PBEsol predicts that Ti4C3 in R3m (on the lattice of Mo4C3) has a ⟨dNN⟩ of 2.065 Å and an avg. 1NN shell distance (Ti site) of 2.112 Å.
r2SCAN gives TiCuGaAl in #47 (in the HfCuGaAl lattice) an average DOS within approximately ±0.2 eV of the Fermi level of 0.459 states/eV per atom, a Fermi velocity averaged over the Fermi surface of 4.671 10⁵ m/s, a polarization-averaged intraband plasma energy of 4.481 eV and a ρ0λ averaged over transport directions of 14.28 10⁻¹⁶ Ω m².
r2SCAN+D4 predicts that In5As3S3 in #25 has an orientationally averaged effective hole mass (harmonic average) of 0.200 m₀.
HSE06 predicts that BaSrLi in #107 (remark: doubtful) has a Fermi velocity averaged over the Fermi surface of 3.485 10⁵ m/s.